Simulation summary

- gas-phase reaction BMe2(dmae) → BMe2 + dmae, dmae: 2-dimethylaminoethoxo: PBE0-D3(BJ) d(B-O) to the leaving ligand in the reactant 1.460 Å, d(B-N) to the leaving ligand in the reactant 1.722 Å, total Wiberg-Mayer bond index to the leaving ligand 1.48, sum of Bader atomic charges over the leaving ligand in the reactant -0.73 e, vertical bond dissociation energy, electronic energy only 649 kJ mol⁻¹
- gas-phase reaction BMe2(O2CH) → BMe2 + O2CH: PBE0-D3(BJ) d(B-O) to the leaving ligand in the reactant 1.631 Å, total Wiberg-Mayer bond index to the leaving ligand 1.19, sum of Bader atomic charges over the leaving ligand in the reactant -0.79 e, vertical bond dissociation energy, electronic energy only 565 kJ mol⁻¹
- gas-phase reaction BCl(OH)2 → BCl(OH) + OH: PBE0-D3(BJ) d(B-O) to the leaving ligand in the reactant 1.349 Å, total Wiberg-Mayer bond index to the leaving ligand 1.15, relaxed stretching force constant of the bond being broken 666 N/m, sum of Bader atomic charges over the leaving ligand in the reactant -0.78 e, vertical bond dissociation energy, electronic energy only 621 kJ mol⁻¹
- gas-phase reaction BMe2(hfac) → BMe2 + hfac, hfac: hexafluoroacetylacetonato: PBE0-D3(BJ) d(B-O) to the leaving ligand in the reactant 1.575 Å, total Wiberg-Mayer bond index to the leaving ligand 1.33, sum of Bader atomic charges over the leaving ligand in the reactant -0.81 e, vertical bond dissociation energy, electronic energy only 609 kJ mol⁻¹